Calculated properties

When Sn2OClF (space group Cmme) is calculated with r2SCAN+rVV10, the energy above the convex hull of competing phases is 30 meV/atom.
As measured, Be (P63/mmc) has a cohesive energy of 321.3 kJ/mol. We ran r2SCAN+rVV10 on Be (space group R3̄m) and found that its energy above the convex hull of competing phases is 42 meV/atom, its E_coh is 3.85 eV atom⁻¹ and its DOS at the Fermi level is 0.05 per eV per atom.
We ran r2SCAN+rVV10 on CsPCl₆ (space group R3̄) and found that its energy above the convex hull of competing phases is 21 meV/atom.
When NaHCl₂ (space group C2/m) is calculated with r2SCAN+rVV10, the energy above the convex hull of competing phases is 34 meV/atom.
We ran r2SCAN+rVV10 on LiGeBr₃ (space group Pnma) and found that its energy above the convex hull of competing phases is 3 meV/atom.
We ran r²SCAN on BaPtPH (space group P2₁3) and found that its energy above the convex hull of competing phases is 94 meV/atom.
When TlBa₂PbO₆ (space group R3̄) is calculated with r²SCAN, the energy above the convex hull of competing phases is 84 meV/atom and the DOS at the Fermi level is 0.32 per eV per atom.
We ran r2SCAN+rVV10 on PrO(NO₃) (space group Pcca) and found that its energy above the convex hull of competing phases is -58 meV/atom.
We ran r²SCAN on ThHg₃ (space group Fm3̄m) and found that its energy above the convex hull of competing phases is 56 meV/atom and its DOS at the Fermi level is 0.43 per eV per atom.
When BaBi₂O₄ (space group C2/m) is calculated with r²SCAN, the energy above the convex hull of competing phases is -29 meV/atom.
When Ga2IBr (space group P-1) is calculated with r2SCAN+D4, the energy above the convex hull of competing phases is 0 meV/atom.
When Ba2CdI3Br3 (space group P31m) is calculated with r2SCAN+rVV10, the energy above the convex hull of competing phases is 139 meV/atom.
We ran r²SCAN on AgCd(NO₂)₃ (space group C2) and found that its energy above the convex hull of competing phases is 160 meV/atom.
When SrCa₂PN (space group Cc) is calculated with r²SCAN, the energy above the convex hull of competing phases is 13 meV/atom.
When La₃InS₆ (space group Pnn2) is calculated with r²SCAN, the energy above the convex hull of competing phases is -8 meV/atom.
We ran r²SCAN on KCu3S2 (space group C2/m) and found that its energy above the convex hull of competing phases is 13 meV/atom.